formula & space group & case & theory & remark & result & lab value \\
\hline
Al$_2$AsP & P$\bar{4}$m2 & (112)-oriented surface & the study of adsorption in HSE06 (starting from r²SCAN's structures) & at this coverage & adsorption energy of H by HSE06 0.48 eV & - \\
LiAl$_7$Ti$_8$N$_{16}$ & P$\bar{1}$ & (01$\bar{3}$)-oriented surface & r²SCAN & - & surface energy 1.5 J/m² & - \\
Ni$_2$AuAl & P4/mmm & (110)-oriented surface & r²SCAN & on (110), O next to Al and Ni, H to Ni & energy of H2O's fragments side by side in r2SCAN -1.28 eV & - \\
Ge$_2$SiO$_6$ & P4$_2$/mnm & - & the study of doping limits (r²SCAN, against HSE06's band edges) & - & p-type doping limit above the valence-band top 0.44 eV; n-type doping limit below the conduction-band bottom -0.07 eV & - \\
EuO(NO$_3$) & Aem2 & - & r²SCAN+rVV10 & - & energy of formation -1.6 eV per atom & - \\
FeRh$_4$Si$_2$ & Pnma & (101)-oriented surface & r²SCAN & - & surface energy 2.1 J/m² & - \\
Sr$_3$Al$_2$P$_4$ & C2/c & - & r²SCAN+rVV10 & - & volume 25 Å³ per atom & - \\
ilmenite-type MgSnO3 & R-3 & - & DD-r²SCANH with spin-orbit coupling & - & calculated band gap 6.0 eV & MgSnO3 (phase not stated): optical gap = 3.38 eV (film, direct allowed, spray-deposited from 1:1 Mg:Sn solution, annealed at 500 C, Tauc plot) \\